crystal  symmetry  system  method  remark  E_int of the pair (< 0 for attraction) [eV]
Mg7YC8N16  #12  close pair  r²SCAN  doubtful  -0.587
Ca3Zr3Te3S2O16  P1  far pair  vdW-DF3-opt1  doubtful: it includes the strain energy of another functional's geometry  -0.014
Y2K4Sb2Se7I  #1  middle pair  PET-OMat-S (machine-learned potential)  -  0.765
W3Mg6O14N  #1  far pair  PBE0  doubtful: it includes the strain energy of another functional's geometry  0.343
As14Au2Te19  #1  far pair  rVV10  doubtful: the cells may differ in a second way, such as a distortion that only some of them made, so their differences needn't come from the stated change  -0.213
V7ScTa4  #20  middle pair  HSE  doubtful: it includes the strain energy of another functional's geometry  -0.912
MoTa7Si4  #71  close pair  HSE12s  doubtful: it includes the strain energy of another functional's geometry  0.169
Zn2Tl12Ba7S14  #1  far pair  rVV10  -  -0.629
AlNb7B6  #2  close pair  r2SCAN+D3(BJ)  doubtful: it includes the strain energy of another functional's geometry  -0.105
Zn3Hg6TeS5Se3  #1  close pair  Stillinger-Weber (force field)  -  -0.080
Bi6Ag13Mn2O18  #160  close pair  SevenNet-l3i5 (machine-learned potential)  doubtful: it relaxed to a cell whose proportions differ from the given one's by over 8%  0.252
Sc5CNCl7  #2  far pair  HSE  doubtful: it includes the strain energy of another functional's geometry  -1.010